## La2MgIrO6 (R-3)
HSE06 hybrid DFT results
computed energy band gap: 1.2 eV

## CuY2S4 (P21/m, No. 11)
HSE06 hybrid DFT results
computed energy band gap: 0.0 eV

## cesium bromodiiodide (CsI2Br) (Pnma, No. 62)
HSE06 hybrid DFT results
computed energy band gap: 2.8 eV

## Ga4PdSr2Ge3 (P-4m2, No. 115)
r2SCAN meta-GGA results
computed energy band gap: 0.0 eV

## ZnCuKS2 (Cmme, No. 67)
HSE06 hybrid DFT results
computed energy band gap: 3.3 eV

## C14H14O6 (P-1, No. 2)
HSE06 hybrid DFT results
computed energy band gap: 2.5 eV

## Sn4IrRh3Ca2 (P-4m2, No. 115)
HSE06 hybrid DFT results
computed energy band gap: 0.0 eV

## Hf2CuF11 (C2/c, No. 15)
HSE06 hybrid DFT results
computed energy band gap: 2.9 eV

## TiU3K4O12 (I4/mmm, No. 139)
HSE06 hybrid DFT results
computed energy band gap: 2.8 eV

## melilite-type Be2Y2GeO7
GW (G₀W₀@r²SCAN) results
computed energy band gap: 7.4 eV

## Na2KBO3 (Pmmn, No. 59)
HSE06 hybrid DFT results
computed energy band gap: 4.7 eV

## NpCaBa2S6 (P21/c, No. 14)
HSE06 hybrid DFT results
computed energy band gap: 1.7 eV

## RbCaInCl6 (P-31c)
HSE06 hybrid DFT results
computed energy band gap: 5.4 eV

## TcHgTl2Cl8 (P-1, No. 2)
HSE06 hybrid DFT results
computed energy band gap: 2.8 eV

## Ga4NiCdO8 (R3m, No. 160)
HSE06 hybrid DFT results
computed energy band gap: 2.5 eV

## K2Y2ZrS6 (C2/m)
HSE06 hybrid DFT results
computed energy band gap: 2.8 eV